Relaxed structures from a DFT study of an O vacancy near the interface of amorphous ZrO2 on amorphous Al2O3

They can include metastable forms and reference structures, such as a clean host or a free molecule. Learned potentials proposed many of the starting structures, and made any amorphous part.

A periodic cell (Al52O157Zr40, charge +1, net moment 1 μB), relaxed in r2SCAN:
249
Lattice="11 0 0 0 11 0 0 0 23.5601" pbc="T T T"
O 0.699 4.546 0.144
Zr 0.015 6.595 0.126
Al 3.228 7.131 0.138
Zr 4.635 2.212 0.41
Zr 1.133 9.497 0.395
O 9.591 3.14 0.538
O 2.336 0.174 0.583
O 3.668 5.403 0.559
Zr 8.142 1.799 0.813
O 10.144 8.328 1.029
Zr 8.13 9.037 1.041
Zr 4.539 9.945 1.099
O 1.679 7.55 1.267
O 4.409 7.721 1.433
O 8.68 10.957 1.362
O 7.389 5.29 1.511
O 0.868 1.974 1.682
O 6.367 9.806 1.813
Zr 5.251 5.705 1.92
O 4.342 1.046 2.003
O 4.982 3.635 1.991
O 10.222 5.916 2.107
Zr 0.022 3.853 2.162
O 0.779 9.822 2.394
O 6.963 1.583 2.558
O 3.343 9.842 2.724
Zr 2.106 0.602 2.77
O 1.608 4.338 3.129
Zr 10.618 8.06 3.057
O 8.531 8.946 3.11
Zr 2.954 7.916 3.291
Zr 8.271 5.39 3.351
O 3.9 6.115 3.415
O 6.599 6.74 3.391
O 9.476 3.652 3.534
Zr 7.422 10.779 3.543
Zr 5.202 2.339 3.593
O 1.211 7.096 3.951
O 9.117 0.789 4.129
O 3.322 1.567 4.138
O 6.937 3.944 4.157
O 9.357 6.944 4.386
O 0.998 0.757 4.469
O 6.008 9.545 4.462
O 4.421 3.867 4.71
Zr 2.681 4.958 4.676
Zr 7.429 7.939 4.864
Zr 8.366 2.536 4.981
O 10.834 8.971 4.974
O 6.54 1.397 5.073
O 3.411 8.366 5.185
Zr 10.394 10.866 5.484
O 8.376 9.793 5.577
O 1.828 3.368 5.696
O 7.486 5.984 5.71
Zr 2.358 1.386 5.998
Zr 5.818 4.734 5.998
Zr 10.897 7.141 6.046
O 1.579 5.9 6.176
Zr 4.769 9.436 6.166
O 4.177 0.407 6.298
O 10.011 1.977 6.273
O 10.17 5.171 6.292
O 4.13 5.874 6.453
O 7.683 3.472 6.674
O 6.513 8.314 6.668
O 1.299 10.844 6.759
O 4.862 3.23 7.221
Zr 0.701 4.113 7.226
O 1.09 8.081 7.429
Zr 5.739 1.405 7.526
Zr 8.463 5.261 7.528
O 9.9 10.461 7.529
O 9.333 7.348 7.627
Zr 7.811 9.713 7.566
O 7.769 0.826 7.696
Zr 2.855 6.894 7.693
O 1.479 2.293 7.956
O 6.404 5.272 7.991
O 3.759 8.716 7.973
O 5.82 10.339 7.954
Zr 9.553 1.624 8.261
O 9.97 3.755 8.442
Zr 0.695 9.872 8.416
O 1.513 5.437 8.553
O 3.931 0.992 8.865
Zr 5.102 4.178 9.075
O 6.136 2.377 9.314
O 10.921 0.687 9.543
O 4.095 6.027 9.465
O 8.373 9.318 9.504
Zr 4.277 10.049 9.537
O 8.555 5.6 9.568
Zr 2.219 1.76 9.799
O 3.205 3.611 9.774
O 2.139 10.425 9.792
Zr 9.421 7.459 9.894
O 0.045 8.659 9.979
O 8.931 2.197 10.143
O 5.776 8.495 10.184
O 2.291 7.398 10.252
Zr 2.152 5.318 10.476
Zr 9.569 4.089 10.627
O 0.832 3.719 10.663
O 5.757 10.943 10.705
O 5.534 4.012 11.143
O 10.603 6.029 11.104
Zr 4.448 7.301 11.1
Zr 7.244 9.631 11.198
Zr 5.614 1.861 11.281
O 3.63 9.149 11.408
Zr 10.076 0.895 11.486
O 3.675 1.554 11.522
Zr 1.516 8.978 11.476
O 8.428 7.845 11.586
O 1.237 1.408 11.759
O 8.045 0.454 11.912
O 8.17 4.462 12.15
O 3.218 5.931 12.224
O 6.136 6.596 12.244
O 10.843 10.073 12.204
O 10.17 2.794 12.305
Al 6.457 4.865 12.3
Al 0.88 3.149 12.357
Al 10.761 6.28 12.851
O 1.081 7.502 12.929
Al 2.679 1.129 12.959
Al 7.562 7.357 13.117
O 6.266 2.029 13.166
O 7.021 9.107 13.201
O 0.766 4.828 13.294
O 2.022 10.372 13.349
Al 7.937 1.295 13.58
O 2.118 2.759 13.616
O 9.102 6.309 13.685
O 9.719 0.669 13.758
Al 2.663 6.705 13.763
O 4.098 0.546 13.976
O 3.679 8.198 13.982
Al 0.23 10.559 13.953
Al 8.34 4.531 14.103
O 6.549 4.689 14.064
O 8.593 2.803 14.395
Al 3.454 9.934 14.436
Al 5.453 1.354 14.746
O 6.985 0.37 14.805
Al 1.484 3.947 14.782
O 4.173 5.884 14.805
O 6.784 7.342 14.949
Al 6.907 9.605 14.914
Al 10.137 2.013 14.998
O 0.703 0.968 15.088
Al 4.906 7.553 15.174
Al 5.293 4.632 15.284
O 1.74 6.736 15.318
O 10.913 9.401 15.32
O 5.007 2.915 15.543
O 10.853 3.657 15.495
O 5.193 9.416 15.51
O 8.37 9.124 15.85
O 8.465 5.124 15.941
Al 0.531 7.889 16.033
Al 8.27 7.275 16.111
O 2.804 10.343 16.055
O 9.372 1.123 16.306
O 10.07 6.927 16.358
Al 9.586 10.325 16.507
Al 1.516 0.545 16.617
Al 10.288 5.059 16.594
O 5.142 0.766 16.793
O 4.27 7.406 16.887
O 5.867 4.923 16.99
Al 2.57 6.39 16.951
Al 4.341 10.237 17.096
Al 5.369 2.412 17.247
O 2.063 2.084 17.261
O 7.171 2.714 17.362
Al 7.594 4.502 17.372
O 0.935 5.244 17.363
O 1.635 7.872 17.477
O 0.07 10.684 17.582
Al 8.383 1.475 17.672
O 7.364 7.245 17.689
Al 1.979 3.75 17.796
O 3.291 5.073 17.969
Al 5.612 7.664 18.028
O 8.256 10.721 17.966
O 9.662 4.389 18.134
O 5.573 9.428 18.259
O 2.929 10.309 18.492
Al 5.009 4.901 18.622
O 4.643 3.073 18.683
Al 2.033 8.794 18.88
O 7.544 5.024 19.077
Al 7.069 10.037 19.074
O 8.992 2.066 19.201
O 1.051 3.658 19.299
Al 10.972 5.134 19.342
O 5.266 6.572 19.343
Al 10.741 10.653 19.333
Al 7.988 6.859 19.44
O 9.746 6.719 19.613
Al 8.741 3.804 19.723
O 0.453 9.069 19.659
Al 2.729 0.398 19.866
O 7.726 8.671 19.916
O 0.969 0.685 19.987
O 1.1 6.31 20.113
O 2.945 8.065 20.202
O 6.705 0.379 20.255
O 2.828 2.051 20.356
Al 1.09 2.403 20.485
Al 4.07 3.221 20.503
O 5.384 4.447 20.487
Al 10.951 7.626 20.532
O 9.476 10.92 20.505
Al 8.223 1.316 20.68
O 10.099 4.264 20.786
O 7.755 3.053 21.015
Al 2.651 6.352 20.979
O 3.791 10.606 20.992
O 7.296 6.704 21.146
Al 5.644 6.055 21.192
O 2.985 4.539 21.291
Al 5.398 0.206 21.531
Al 3.999 8.819 21.471
O 5.063 2.206 21.638
Al 7.296 8.423 21.72
O 5.723 9.285 21.72
Al 6.351 3.482 21.9
O 4.274 6.967 21.901
O 0.458 2.493 22.135
O 0.066 8.095 22.239
Al 9.579 10.73 22.254
O 8.477 1.087 22.456
Al 10.281 3.893 22.577
O 1.925 6.36 22.631
O 8.515 9.403 22.566
O 6.226 5.087 22.691
O 0.107 0.016 23.046
O 9.377 5.554 22.953
Al 2.462 4.544 23.069
O 3.127 8.917 23.105
O 5.231 0.318 23.294
O 2.759 2.776 23.413
Al 7.669 5.858 23.373
Al 1.259 1.558 23.519
O 6.582 2.734 23.543
O 7.195 7.557 23.525

A periodic cell (Al52O157Zr40, charge +2), relaxed in HSE06:
249
Lattice="11 0 0 0 11 0 0 0 23.5601" pbc="T T T"
O 0.753 4.462 0.182
Zr 0.06 6.517 0.225
Al 3.281 7.083 0.165
O 7.217 7.337 0.314
Zr 4.671 2.154 0.412
Zr 1.145 9.434 0.377
O 9.636 3.047 0.544
O 2.34 0.104 0.572
O 3.76 5.357 0.565
Zr 8.144 1.743 0.761
Zr 8.091 8.953 1.024
O 10.127 8.256 1.057
Zr 4.527 9.923 1.111
O 1.712 7.522 1.287
O 8.685 10.923 1.266
O 4.41 7.688 1.495
O 7.402 5.054 1.571
O 0.914 1.936 1.654
O 6.364 9.802 1.777
O 4.34 0.992 1.992
O 4.996 3.594 2.005
Zr 5.307 5.696 1.959
O 10.24 5.806 2.108
Zr 0.046 3.783 2.208
O 0.744 9.832 2.359
O 6.941 1.552 2.462
Zr 2.096 0.557 2.743
O 3.31 9.793 2.727
Zr 10.597 8.161 3.079
O 8.512 8.97 3.101
O 1.607 4.3 3.192
Zr 2.974 7.878 3.317
Zr 8.309 5.36 3.353
O 3.913 6.066 3.437
O 6.659 6.709 3.373
Zr 7.424 10.795 3.507
Zr 5.218 2.302 3.57
O 9.501 3.63 3.578
O 1.18 7.196 3.956
O 9.117 0.809 4.096
O 3.33 1.509 4.119
O 6.965 3.946 4.19
O 0.991 0.755 4.44
O 9.362 6.969 4.377
O 6.011 9.554 4.445
Zr 2.752 4.88 4.702
O 4.463 3.785 4.768
Zr 7.435 7.959 4.853
O 6.581 1.368 4.957
Zr 8.357 2.534 4.985
O 10.799 9.026 4.99
O 3.462 8.343 5.221
Zr 10.369 10.922 5.48
O 8.368 9.839 5.565
O 7.469 6.028 5.746
O 1.845 3.349 5.758
Zr 2.357 1.384 5.938
Zr 5.866 4.702 6.031
Zr 10.935 7.156 5.997
O 1.614 5.912 6.119
Zr 4.789 9.484 6.162
O 9.974 1.971 6.295
O 10.213 5.214 6.306
O 4.154 0.456 6.386
O 4.154 5.844 6.435
O 7.707 3.519 6.668
O 6.519 8.392 6.651
O 1.258 10.918 6.756
O 4.892 3.273 7.322
Zr 0.724 4.151 7.252
O 1.105 8.116 7.385
Zr 8.495 5.303 7.517
Zr 7.789 9.815 7.534
O 9.869 10.523 7.534
Zr 2.888 6.931 7.583
O 9.358 7.341 7.633
Zr 5.672 1.439 7.707
O 7.723 0.908 7.755
O 6.426 5.281 8.014
O 3.77 8.735 7.962
O 5.793 10.367 7.989
O 1.483 2.364 8.069
Zr 9.531 1.704 8.296
O 9.987 3.817 8.434
Zr 0.649 9.911 8.377
O 1.623 5.465 8.508
O 3.953 1.045 9.045
Zr 5.162 4.251 9.146
O 6.104 2.424 9.417
O 8.31 9.371 9.448
O 4.12 6.06 9.515
O 10.87 0.749 9.576
O 8.514 5.625 9.563
Zr 4.262 10.043 9.555
Zr 9.362 7.535 9.832
O 2.107 10.469 9.766
Zr 2.196 1.806 9.867
O 3.241 3.617 9.927
O 0.006 8.728 9.925
O 8.955 2.343 10.184
O 5.725 8.537 10.19
O 2.273 7.429 10.305
Zr 2.178 5.372 10.447
O 0.712 3.941 10.719
Zr 9.548 4.237 10.678
O 5.687 10.998 10.76
O 10.415 6.255 11.103
Zr 4.432 7.335 11.127
Zr 7.209 9.705 11.143
O 5.668 4.052 11.233
Zr 5.398 1.908 11.337
Zr 1.499 9.098 11.396
O 3.615 9.174 11.411
Zr 10.043 1.022 11.512
O 8.317 7.921 11.516
O 3.532 1.583 11.757
O 1.14 1.653 11.825
O 8.058 0.471 11.896
O 10.865 10.206 12.135
O 3.168 5.961 12.231
O 6.081 6.64 12.315
O 10.078 2.872 12.428
Al 0.742 3.416 12.435
O 8.303 4.688 12.371
Al 6.536 4.942 12.41
Al 10.518 6.598 12.839
O 0.94 7.715 12.898
Al 2.384 1.386 13.145
Al 7.507 7.496 13.082
O 6.94 9.213 13.137
O 6.073 1.811 13.204
O 0.491 5.134 13.171
O 2.053 10.367 13.266
Al 2.367 6.824 13.543
Al 7.802 1.129 13.588
O 1.959 3.224 13.737
O 9.668 0.599 13.812
O 9.026 6.849 13.887
Al 0.223 10.543 13.9
O 3.528 8.113 14.006
O 6.603 4.659 14.146
Al 8.416 4.303 14.243
O 3.658 0.907 14.429
Al 3.377 9.883 14.399
O 8.35 2.572 14.473
O 0.926 1.127 14.697
Al 1.139 4.512 14.77
O 6.912 0.302 14.901
Al 5.38 1.33 14.877
Al 10.075 2.027 14.854
O 6.682 7.474 14.92
Al 6.832 9.535 14.887
O 10.338 3.887 15.044
O 1.848 6.183 15.077
Al 4.878 7.566 15.103
O 4.263 5.868 15.155
O 5.052 9.507 15.293
O 10.865 9.544 15.32
Al 5.409 4.616 15.406
O 5.135 2.919 15.666
Al 2.326 0.988 15.837
O 8.31 9.095 15.796
Al 8.373 7.22 15.869
O 8.415 5.182 15.97
O 2.757 10.266 16.035
O 9.734 1.183 16.406
O 10.145 6.919 16.435
Al 9.407 10.349 16.456
O 1.002 4.572 16.61
Al 10.242 5.058 16.563
Al 2.895 6.408 16.571
Al 0.191 8.353 16.622
O 5.05 0.749 16.845
O 4.32 7.611 16.864
O 2.384 2.181 17.026
O 5.849 4.971 17.119
Al 4.323 10.116 17.065
Al 5.44 2.385 17.349
O 1.711 7.712 17.357
O 7.254 2.843 17.479
Al 7.557 4.741 17.486
Al 8.542 1.636 17.624
O 7.48 7.076 17.605
Al 2.059 3.715 17.731
O 10.444 9.627 17.733
O 8.087 10.95 17.749
O 3.217 5.151 17.845
Al 5.756 7.603 17.953
O 5.692 9.378 18.072
O 9.807 4.521 18.192
O 3.058 10.092 18.473
Al 4.878 4.925 18.646
O 4.546 3.103 18.669
Al 2.218 8.563 18.839
Al 7.066 10.127 18.887
O 9.157 2.043 19.21
O 1.086 3.678 19.214
O 7.678 5.074 19.215
O 5.318 6.57 19.292
Al 10.73 10.351 19.326
Al 8.109 6.896 19.422
O 0.903 0.632 19.602
Al 10.938 5.104 19.56
Al 2.677 0.261 19.746
Al 8.756 3.744 19.74
O 7.798 8.753 19.677
O 9.844 6.757 19.771
O 0.755 8.988 19.796
O 6.71 0.334 20.197
O 1.172 6.226 20.169
O 3.077 7.881 20.195
O 2.775 1.931 20.261
Al 1.033 2.305 20.332
Al 4.005 3.146 20.492
O 5.314 4.448 20.466
O 9.506 10.784 20.493
Al 8.262 1.233 20.616
Al 0.119 7.592 20.656
O 10.103 4.162 20.844
O 7.688 2.93 20.88
Al 2.743 6.251 21.042
O 3.73 10.533 20.952
O 7.315 6.89 21.097
Al 5.758 6.05 21.164
O 2.971 4.442 21.317
Al 7.331 8.608 21.415
Al 5.337 0.192 21.47
Al 4.027 8.75 21.465
O 5.039 2.144 21.567
O 5.733 9.292 21.62
Al 6.346 3.419 21.816
O 4.359 6.893 21.939
O 0.517 2.404 22.054
O 0.172 8.064 22.347
Al 9.57 10.663 22.275
O 8.513 1.052 22.388
O 6.45 5.033 22.544
O 8.479 9.311 22.533
Al 10.361 3.805 22.628
O 1.977 6.286 22.676
O 9.458 5.485 22.988
O 0.131 10.941 23.004
Al 2.515 4.481 23.11
O 3.181 8.855 23.109
O 5.17 0.261 23.247
O 2.809 2.712 23.416
Al 1.3 1.501 23.483
O 6.573 2.666 23.457
Al 7.761 5.725 23.492

A periodic cell (Al52O157Zr40, charge +1, net moment 1 μB), relaxed in HSE06:
249
Lattice="11 0 0 0 11 0 0 0 23.5601" pbc="T T T"
Al 1.251 1.583 0.002
O 0.682 4.566 0.183
Zr 10.974 6.595 0.15
Al 3.174 7.154 0.17
Zr 4.622 2.21 0.416
Zr 1.086 9.514 0.447
O 2.286 0.182 0.61
O 9.573 3.135 0.579
O 3.654 5.438 0.573
Zr 8.121 1.8 0.811
Zr 8.082 9.036 1.046
O 10.1 8.328 1.058
Zr 4.498 9.957 1.113
O 1.63 7.57 1.267
O 8.642 10.952 1.325
O 7.332 5.316 1.495
O 4.361 7.739 1.465
O 0.87 2.004 1.718
O 6.329 9.821 1.798
O 4.319 1.054 2.003
O 4.962 3.646 1.991
Zr 5.209 5.719 1.952
O 10.177 5.91 2.107
Zr 0.011 3.879 2.198
O 0.726 9.847 2.408
O 6.928 1.587 2.518
O 3.285 9.85 2.715
Zr 2.087 0.621 2.792
Zr 10.57 8.089 3.087
O 8.487 8.966 3.114
O 1.562 4.372 3.199
Zr 8.241 5.406 3.326
Zr 2.931 7.932 3.324
O 3.862 6.126 3.436
O 6.586 6.747 3.405
O 9.454 3.681 3.546
Zr 7.396 10.806 3.546
Zr 5.195 2.357 3.59
O 1.178 7.156 3.97
O 9.096 0.802 4.107
O 3.315 1.577 4.145
O 6.929 3.962 4.148
O 9.328 6.952 4.381
O 0.983 0.772 4.473
O 6.003 9.573 4.474
O 4.432 3.877 4.727
Zr 2.694 4.949 4.723
Zr 7.418 7.96 4.866
O 6.547 1.405 5.006
Zr 8.352 2.548 4.965
O 10.787 8.983 4.997
O 3.435 8.407 5.174
Zr 10.366 10.893 5.489
O 8.362 9.831 5.579
O 1.831 3.383 5.737
O 7.469 6.013 5.73
Zr 2.34 1.397 5.998
Zr 5.834 4.742 6.021
Zr 10.926 7.158 6.061
O 1.612 5.922 6.208
Zr 4.768 9.466 6.188
O 4.144 0.431 6.349
O 9.952 1.933 6.277
O 10.225 5.191 6.332
O 4.14 5.873 6.492
O 7.7 3.512 6.638
O 6.514 8.358 6.66
O 1.261 10.872 6.745
O 4.878 3.256 7.25
Zr 0.747 4.139 7.288
O 1.103 8.094 7.449
Zr 8.488 5.265 7.507
O 9.888 10.49 7.544
Zr 5.694 1.429 7.624
O 9.367 7.334 7.608
Zr 7.796 9.767 7.551
O 7.738 0.857 7.749
Zr 2.872 6.892 7.743
O 1.542 2.3 7.97
O 6.428 5.271 8.002
O 3.766 8.73 7.995
O 5.806 10.353 7.953
Zr 9.547 1.617 8.277
O 10.003 3.718 8.43
Zr 0.712 9.912 8.419
O 1.573 5.43 8.604
O 4.01 1.041 8.958
Zr 5.093 4.241 9.086
O 6.168 2.455 9.323
O 8.361 9.278 9.446
O 10.943 0.706 9.55
O 8.618 5.583 9.529
O 4.114 6.08 9.47
Zr 4.306 10.068 9.561
Zr 9.462 7.457 9.821
O 2.164 10.457 9.764
Zr 2.219 1.834 9.85
O 3.215 3.648 9.851
O 0.054 8.704 9.969
O 8.994 2.204 10.179
O 5.773 8.539 10.217
O 2.275 7.387 10.316
Zr 9.629 4.081 10.62
Zr 2.085 5.323 10.6
O 0.843 3.638 10.655
O 5.84 10.978 10.695
O 10.657 6.053 10.993
O 5.532 4.026 11.136
Zr 4.437 7.32 11.11
Zr 5.582 1.889 11.229
Zr 7.298 9.62 11.158
O 3.621 9.181 11.396
Zr 10.177 0.944 11.507
O 3.681 1.548 11.54
O 8.483 7.829 11.517
Zr 1.521 8.986 11.465
O 1.278 1.439 11.804
O 8.192 0.383 11.919
O 8.182 4.446 12.111
O 3.331 5.929 12.205
O 6.177 6.601 12.199
O 10.898 10.108 12.226
Al 6.474 4.876 12.263
O 10.227 2.849 12.361
Al 0.944 3.229 12.504
Al 10.819 6.29 12.751
O 1.086 7.551 12.921
Al 2.721 1.087 12.96
O 0.998 4.971 12.967
Al 7.633 7.321 13.038
O 6.301 1.963 13.092
O 7.111 9.066 13.143
O 2.044 10.374 13.394
Al 7.969 1.255 13.514
O 9.165 6.265 13.61
Al 2.623 6.565 13.748
O 9.839 0.701 13.798
O 2.138 2.623 13.768
O 3.698 8.126 13.946
O 4.146 0.478 13.97
Al 8.353 4.505 14.037
O 6.563 4.67 14.021
Al 0.285 10.557 13.985
O 8.553 2.769 14.376
Al 3.485 9.859 14.393
O 7.046 0.315 14.739
Al 5.519 1.31 14.686
O 4.185 5.822 14.801
Al 6.997 9.546 14.834
O 6.844 7.301 14.891
Al 10.039 2.004 15.034
Al 4.945 7.478 15.097
Al 5.318 4.585 15.249
O 0.817 0.95 15.29
O 1.78 6.741 15.331
O 5.296 9.361 15.417
O 10.966 9.417 15.358
Al 1.607 2.669 15.47
O 5.05 2.866 15.484
O 10.935 3.493 15.522
O 8.412 9.079 15.83
O 8.514 5.062 15.883
Al 0.546 7.853 16.008
Al 8.305 7.222 16.069
O 2.936 10.223 16.08
O 9.345 1.068 16.325
O 10.095 6.875 16.289
Al 10.361 4.987 16.528
Al 9.57 10.282 16.535
O 5.226 0.758 16.735
O 4.329 7.411 16.827
Al 1.603 0.247 16.891
Al 2.619 6.455 16.937
Al 4.561 10.172 16.899
O 5.892 4.856 16.968
O 2.051 2.047 17.149
Al 5.386 2.42 17.207
O 7.179 2.691 17.378
Al 7.655 4.475 17.353
O 0.917 5.279 17.416
O 1.631 7.899 17.474
O 7.393 7.204 17.644
Al 8.36 1.43 17.692
O 10.987 10.598 17.655
Al 2.088 3.831 17.786
O 3.31 5.199 18.035
Al 5.655 7.644 17.982
O 8.207 10.683 17.969
O 9.649 4.341 18.075
O 5.556 9.416 18.222
O 2.541 10.453 18.477
O 4.535 3.071 18.602
Al 5.027 4.897 18.603
Al 1.925 8.804 18.91
O 7.558 4.987 19.066
Al 7.04 10.022 19.1
O 8.988 2.016 19.21
O 1.1 3.652 19.236
Al 0.007 5.13 19.242
O 5.35 6.572 19.309
Al 7.952 6.813 19.435
Al 10.659 10.632 19.404
O 9.715 6.658 19.603
Al 8.764 3.768 19.707
O 0.372 9.046 19.734
Al 2.559 0.419 19.949
O 7.661 8.624 19.902
O 0.807 0.761 20.054
O 1.071 6.3 20.121
O 2.907 8.081 20.177
O 6.657 0.373 20.252
O 2.731 2.065 20.397
O 5.333 4.43 20.427
Al 0.977 2.492 20.517
Al 3.998 3.221 20.491
O 9.368 10.86 20.534
Al 10.886 7.567 20.557
Al 8.182 1.3 20.688
O 10.172 4.145 20.755
O 3.729 10.587 20.924
O 7.731 3.045 20.982
Al 2.62 6.353 20.986
Al 5.626 6.034 21.162
O 7.287 6.679 21.165
O 2.951 4.542 21.311
Al 5.324 0.201 21.505
Al 3.958 8.807 21.459
O 5.017 2.202 21.601
Al 7.245 8.408 21.724
O 5.676 9.287 21.685
O 4.248 6.958 21.846
Al 6.321 3.451 21.865
O 0.452 2.506 22.209
O 10.963 8.026 22.256
Al 9.522 10.723 22.29
O 8.467 1.115 22.457
Al 10.265 3.885 22.615
O 6.197 5.051 22.641
O 1.9 6.372 22.644
O 8.438 9.409 22.581
O 9.349 5.517 22.937
Al 2.447 4.562 23.091
O 3.104 8.922 23.107
O 0.069 10.985 23.051
O 5.121 0.308 23.264
Al 7.628 5.848 23.337
O 2.761 2.798 23.448
O 6.553 2.698 23.509
O 7.162 7.551 23.518

A periodic cell (Al52O157Zr40), relaxed in HSE06:
249
Lattice="11 0 0 0 11 0 0 0 23.5601" pbc="T T T"
Al 3.278 7.129 0.08
O 0.699 4.502 0.15
Zr 0.018 6.547 0.169
Zr 4.609 2.237 0.429
Zr 1.097 9.461 0.392
O 9.598 3.075 0.519
O 3.728 5.404 0.549
O 7.123 7.256 0.48
O 2.284 0.147 0.582
Zr 8.106 1.795 0.803
Zr 4.468 9.976 1.036
O 10.092 8.269 1.067
Zr 8.047 8.895 1.056
O 1.653 7.555 1.258
O 4.368 7.752 1.424
O 8.556 10.945 1.416
O 7.411 4.988 1.597
O 0.85 1.943 1.679
O 6.3 9.788 1.73
Zr 5.326 5.758 1.9
O 4.341 1.059 1.993
O 4.982 3.654 2.01
O 10.223 5.843 2.111
Zr 10.992 3.808 2.172
O 0.747 9.807 2.383
O 6.954 1.63 2.59
O 3.31 9.854 2.68
Zr 2.066 0.579 2.766
O 1.581 4.31 3.119
Zr 10.656 8.04 3.074
O 8.491 8.947 3.114
Zr 2.987 7.914 3.238
Zr 8.272 5.342 3.401
O 3.93 6.118 3.378
O 6.655 6.698 3.375
Zr 7.411 10.783 3.376
Zr 5.166 2.382 3.607
O 9.47 3.586 3.565
O 1.276 7.064 3.89
O 3.288 1.573 4.119
O 6.948 3.941 4.225
O 9.009 0.679 4.261
O 9.399 6.952 4.388
O 0.971 0.719 4.469
O 6.113 9.625 4.483
Zr 2.66 4.986 4.623
O 4.409 3.913 4.707
Zr 7.476 7.962 4.88
Zr 8.34 2.493 5.027
O 10.938 8.949 4.961
O 3.499 8.413 5.109
O 6.441 1.511 5.176
Zr 10.404 10.808 5.547
O 1.831 3.399 5.676
O 7.529 6 5.716
O 8.56 9.551 5.725
Zr 2.321 1.4 5.969
Zr 5.842 4.762 5.992
Zr 10.906 7.158 6.097
O 1.614 5.939 6.17
Zr 4.788 9.467 6.156
O 4.13 0.43 6.331
O 10.028 1.934 6.278
O 10.229 5.177 6.307
O 4.171 5.913 6.467
O 7.759 3.488 6.696
O 6.5 8.344 6.653
O 1.278 10.868 6.783
O 4.905 3.282 7.202
Zr 0.766 4.136 7.237
Zr 5.755 1.434 7.448
Zr 8.525 5.252 7.534
O 1.126 8.105 7.456
O 7.792 0.823 7.637
Zr 7.816 9.72 7.591
O 9.932 10.479 7.614
Zr 2.896 6.909 7.684
O 9.44 7.282 7.677
O 1.599 2.324 7.932
O 5.828 10.379 7.934
O 6.457 5.304 7.969
O 3.784 8.747 7.959
Zr 9.577 1.619 8.256
O 10.048 3.733 8.434
O 1.58 5.458 8.55
Zr 0.757 9.885 8.472
O 4.035 1.031 8.954
Zr 5.139 4.244 9.03
O 6.199 2.438 9.22
O 4.122 6.071 9.445
O 0.03 0.751 9.537
O 8.379 9.247 9.48
Zr 4.334 10.056 9.545
O 8.627 5.579 9.564
Zr 2.273 1.794 9.806
O 3.259 3.646 9.767
O 2.217 10.441 9.805
Zr 9.488 7.437 9.924
O 0.079 8.709 10.046
O 8.981 2.184 10.127
O 5.78 8.521 10.18
O 2.317 7.405 10.313
Zr 2.186 5.327 10.486
Zr 9.635 4.067 10.631
O 0.877 3.737 10.678
O 5.846 10.964 10.71
Zr 5.6 1.904 11.091
O 5.619 4.056 11.064
O 10.644 6.067 11.112
Zr 4.484 7.298 11.101
Zr 7.303 9.623 11.192
Zr 10.212 0.881 11.473
O 3.7 1.631 11.495
O 3.674 9.138 11.453
O 8.468 7.86 11.597
Zr 1.572 8.945 11.578
O 1.302 1.463 11.787
O 8.25 0.335 11.92
O 8.261 4.471 12.133
O 3.273 5.907 12.202
O 6.186 6.576 12.199
O 10.2 2.759 12.266
Al 6.543 4.845 12.27
O 10.963 10.117 12.284
Al 0.907 3.204 12.418
Al 2.737 1.22 12.947
O 6.458 2.088 12.918
Al 10.799 6.272 12.884
O 1.151 7.461 13.018
Al 7.572 7.353 13.116
O 6.983 9.104 13.158
O 0.706 4.793 13.259
O 2.111 10.462 13.404
Al 8.107 1.34 13.499
O 2.224 2.885 13.628
O 9.121 6.319 13.689
O 9.826 0.758 13.838
Al 2.761 6.563 13.811
O 4.23 0.637 13.864
O 6.631 4.635 14.031
Al 0.309 10.662 14.047
Al 8.415 4.564 14.124
O 3.569 8.173 14.119
Al 5.619 1.529 14.405
O 8.648 2.829 14.436
Al 3.577 9.99 14.423
O 7.031 0.464 14.703
O 4.392 5.874 14.662
Al 6.857 9.693 14.827
O 6.787 7.325 14.899
Al 1.563 4.028 14.972
O 0.836 1.175 15.091
Al 10.207 2.115 15.091
Al 4.919 7.54 15.18
Al 5.416 4.631 15.295
O 1.96 5.819 15.271
O 5.188 9.491 15.42
O 10.796 9.635 15.391
O 5.206 2.843 15.533
O 10.832 3.806 15.525
O 8.217 9.177 15.829
O 8.424 5.204 15.966
O 3.013 10.695 15.958
Al 8.196 7.309 16.087
Al 2.169 1.238 16.217
O 9.967 7.081 16.389
O 9.591 1.212 16.487
Al 9.303 10.416 16.542
Al 10.22 5.181 16.618
Al 0.042 8.458 16.685
O 4.334 7.394 16.846
Al 2.227 6.249 17.002
O 5.843 4.899 17.051
Al 4.342 10.276 17.16
Al 5.455 2.423 17.305
O 1.61 7.921 17.347
O 5.23 0.752 17.353
O 7.208 2.843 17.517
Al 7.623 4.647 17.5
O 0.686 5.506 17.551
Al 8.464 1.648 17.74
O 7.354 7.162 17.678
O 10.341 9.706 17.811
O 7.999 10.965 17.814
O 2.444 1.565 17.887
Al 2.448 3.41 17.858
Al 5.615 7.632 18
O 9.551 4.363 18.11
O 3.169 5.194 18.071
O 5.546 9.361 18.204
O 2.965 10.076 18.396
O 4.374 3.172 18.568
Al 4.876 4.981 18.62
Al 2.116 8.661 18.883
Al 6.907 10.206 18.923
O 1.137 3.546 19.128
Al 0.114 5.045 19.231
O 7.585 5.103 19.243
O 9.076 2.051 19.311
Al 2.657 0.507 19.439
O 5.294 6.584 19.352
Al 10.67 10.38 19.42
Al 7.994 6.933 19.458
O 0.832 0.639 19.72
O 9.726 6.817 19.671
O 7.668 8.822 19.716
Al 8.778 3.825 19.772
O 0.651 8.98 19.84
O 1.106 6.228 20.177
O 3.019 7.919 20.174
O 6.668 0.41 20.274
Al 0.97 2.314 20.384
O 5.307 4.433 20.442
O 2.718 1.991 20.453
Al 3.938 3.213 20.548
Al 10.992 7.539 20.607
O 9.427 10.794 20.571
Al 8.223 1.276 20.712
O 10.224 4.208 20.741
O 3.716 10.626 20.757
O 7.792 3.033 21.05
Al 2.673 6.302 21.011
Al 5.688 6.072 21.17
O 7.241 6.939 21.172
O 2.953 4.517 21.346
Al 5.236 0.282 21.44
Al 7.223 8.673 21.421
Al 3.937 8.874 21.387
O 5.022 2.221 21.584
O 5.638 9.357 21.693
Al 6.332 3.456 21.836
O 4.296 6.946 21.934
O 0.426 2.4 22.101
O 0.036 8.041 22.312
Al 9.493 10.631 22.32
O 8.428 1.012 22.487
Al 10.318 3.841 22.558
O 6.352 5.062 22.59
O 8.375 9.295 22.6
O 1.929 6.34 22.667
O 9.392 5.484 22.955
Al 2.467 4.541 23.115
O 3.098 8.925 23.053
O 0.024 10.938 23.084
O 5.053 0.348 23.22
O 2.739 2.772 23.448
Al 1.242 1.536 23.504
O 6.542 2.689 23.5
Al 7.719 5.692 23.518
